An O atom (bonded to 2 Si at 1.59 to 1.65 Å with an angle of 163°; 1.6 Å from the defect's centre; 0.3 Å into the amorphous SiO2 from the interface) at a Si dangling bond (backed by two Si and one O) (charge +1; 1.0 Å into the Si from the interface) in a stack of SiO2 on Si(001) under 1.5% biaxial compression was studied in DFT-HSE06 (remark: one small model of the interface), where its IAO-derived net atomic charge q(O) in the ground state equals -0.86 e.
Within DFT-HSE06, an O atom (bonded to 3 Hf at 2.03 to 2.24 Å; 2.2 Å from the defect's centre; 2.9 Å into the monoclinic HfO2 from the interface) at an O vacancy (charge +2; 1.8 Å into the monoclinic HfO2 from the interface) in a stack of m-HfO2(001)/a-SiO2 heterostructure (remark: one small model of the interface; atoms move off their sites) is found to have an IAO-derived net atomic charge q(O) in the ground state of -0.81 e.
An O atom (bonded to 1 H at 0.97 Å and 1 Hf at 1.92 Å with an angle of 131°; 1.2 Å into the amorphous HfO2 from the interface) in a stack of a-HfO2/1L-WSe2 heterostructure was studied in HSE06 on HSE06+D3(BJ) geometries (remark: one small model of the interface), where its IAO-derived net atomic charge q(O) in the ground state equals -0.76 e.
Within DFT-HSE06, an O atom (bonded to 1 H at 1.03 Å, 1 Si at 1.65 Å and 1 Ga at 1.94 Å; bonded to the added H; 1.8 Å into the amorphous SiO2 from the interface at the N face (000-1) of GaN) at interstitial H (charge +1; 2.4 Å into the amorphous SiO2 from the interface at the N face (000-1) of GaN) in a stack of GaN/SiO2 heterostructure formed on the polar surfaces of GaN (remark: one small model of the interface) is found to have an IAO-derived net atomic charge q(O) in the ground state of -0.76 e.
An O atom (bonded to 2 Si at 1.63 to 1.65 Å with an angle of 150°; 1.7 Å from the defect's centre; 0.1 Å into the amorphous SiO2 from the Si/SiO2 interface at the channel's lower face) at a Si dangling bond (backed by two Si and one O) (charge 0; spin moment 1 μB; 0.5 Å into the Si from the Si/SiO2 interface at the channel's lower face) in a stack of Al2O3/SiO2 gate stack on Si(001) was studied in DFT-HSE06 (remark: one small model of the interface), where its IAO-derived net atomic charge q(O) in the ground state equals -0.88 e.
An O atom (bonded to 2 Si at 1.61 to 1.64 Å with an angle of 134°; 0.8 Å into the amorphous HfSiO4 from the interface) in a stack of HfSiO4 on Si(001) was studied in DFT-HSE06 (remark: one small model of the interface), where its IAO-derived net atomic charge q(O) in the ground state equals -0.89 e.
An O atom (bonded to 2 Al at 1.79 to 1.82 Å and 1 Ga at 2.02 Å; 0.6 Å into the amorphous Al2O3 from the interface) in a stack of Al2O3 on (110)-oriented In0.5Ga0.5As was studied in DFT-HSE06 (remark: one small model of the interface; the alloy is an ordered stand-in), where its IAO-derived net atomic charge q(O) in the ground state equals -0.85 e.
Within HSE06 on HSE06+D3(BJ) geometries, an O atom (bonded to 1 H at 0.96 Å and 2 Al at 1.80 to 1.86 Å; 1.7 Å into the amorphous Al2O3 from the interface) in a stack of a-Al2O3/1L-MoS2 heterostructure (remark: one small model of the interface) is found to have an IAO-derived net atomic charge q(O) in the ground state of -0.79 e.